First-principles data

amorphous Ga-Zn oxide (Ga:Zn = 2:1), Zn atom (bonded to 4 O; 3.03 Å from the defect) at an O vacancy (charge +2; the missing O was bonded to 2 Ga and 2 Zn; nearest metals Ga at 1.8 Å, Zn at 2.3 Å, Zn at 2.6 Å, Ga at 2.6 Å and Zn at 3.0 Å) by r2SCAN meta-GGA (remark: not checked against measurements; a learned potential made the glass; includes a lasting rearrangement of the glass; without the cell's charged background, about 0.2 eV higher per unit of positive charge; with the core hole its sign may differ) → initial-state Zn 1s core-level shift (CLS) from the mean Zn binding energy in the defect-free film 0.94 eV, initial-state zinc 1s core-electron binding energy minus that of the same atom without the defect 0.95 eV
the gas-phase reaction Al(vinyl)Cl2 → AlCl2 + vinyl by a collision-limit estimate on PBE0-D3(BJ) (remark: not checked against measurements) → common logarithm of an upper bound on the high-pressure-limit rate constant in s⁻¹ at 200 °C -21.6, common logarithm of an upper bound on the high-pressure-limit rate constant in s⁻¹ at 300 °C -14.5, common logarithm of an upper bound on the high-pressure-limit rate constant in s⁻¹ at 400 °C -9.6